Task: estimate the HSE06 hybrid DFT result for (NH4)6Rb3Mg7Ru2F27 in R-3.
Answer: net magnetic moment μ 0.0 Bohr magnetons per atom